Computed values

| Formula | System | Method | Remark | Core-level Sn 3d5/2 binding energy (from the vacuum level of the adsorbate-free surface, calibrated to one measured line) [eV] |
|---|---|---|---|---|
| Si(100)-(2×1) with the dangling bond of every dimer atom saturated by one F | Sn atom (in C6H18N3Sn; bonded to 3 N, and to F of the surface) of reacted Sn(NMe2)4 (split into C6H18FN3Sn (with F from the slab, with no bond to the surface) and C2H6N (on Si)), adsorbed at an areal density of 0.85/nm² | r²SCAN ΔSCF on r²SCAN+rVV10 geometries | its lab check passed, but had no case like this; its calibration, in a metal, may not carry over; other products may be lower | 492.57 |